Compound, Symmetry, System, Theory, Remark, Result
4H-SiC, P63mc, "Cl on C's site next to Ga on Si's site, 4H polytype, charge -2, C1 symmetry", RPBE at r2SCAN's lattice, -, smallest bond length r(Cl–Si) at the defect centre 2.178 Å
clean In0.5Ga0.5As(110), -, "Cl atom (in Cl5Si2; bonded to Si; one of 5 alike) of reacted Si2Cl6 (split into Cl5Si2 (on As) and Cl (on Ga)), θ = 0.69 nm⁻²", r2SCAN+rVV10, the alloy is an ordered stand-in; other products may be lower, r(Cl-Si) 2.03 Å; z − z(top heavy atom of the adsorbate-free surface) 3.9 Å